Task: estimate the SevenNet-l3i5 (machine-learned potential) result for AgNbHf2 (P4/mmm) (remark: doubtful: it relaxed to a cell whose proportions differ from the given one's by over 8%).
Answer: shear modulus (Hill average) 20.81 GPa, Young's modulus (Hill average) 59.06 GPa, elastic constant C11 145.6 GPa, elastic constant C12 97.02 GPa, elastic constant C13 120.2 GPa and elastic constant C33 127.1 GPa

Q: What does PET-OMat-S (machine-learned potential) give for Sc3Rh4Zn (R-3m)?
A: The shear modulus (Hill average) is 58.74 GPa, the Young's modulus (Hill average) is 154.6 GPa, the elastic constant C11 is 220.6 GPa, the elastic constant C12 is 102.9 GPa, the elastic constant C13 is 96.94 GPa and the elastic constant C33 is 227.6 GPa.

Task: estimate the DFT-PBEsol result for Sr2CN2ClBr (Cm).
Answer: shear modulus (Hill average) 16.56 GPa, Young's modulus (Hill average) 44.08 GPa and Poisson's ratio (Hill average) 0.331

Task: estimate the PET-MAD-S 1.6 (machine-learned potential) result for SnHg4Sr6Ge3 (C2).
Answer: shear modulus (Hill average) 21.30 GPa, Young's modulus (Hill average) 53.71 GPa, highest zone-centre vibration of the computed cell 164.9 cm⁻¹, energy of mixing from Sr3Hg2Sn2 and Sr3Hg2Ge2 in the Immm structure 5.599 meV/atom, Poisson's ratio (Hill average) 0.261 and longitudinal speed of sound in a polycrystal 3.182 km/s